{"formula": "CdIn2O6Zn2", "sg": "R3m", "case": "P = 5 GPa", "xc": "MACE-MPA-0 (machine-learned potential)", "lowest q = 0 optical phonon frequency ν_opt (minus sign if imaginary) [cm-1]": 41.67}
{"formula": "ordered MgS0.8Te0.2", "sg": "I-4m2", "xc": "SevenNet-0 (machine-learned potential)", "lowest q = 0 optical phonon frequency ν_opt (minus sign if imaginary) [cm-1]": 47.26}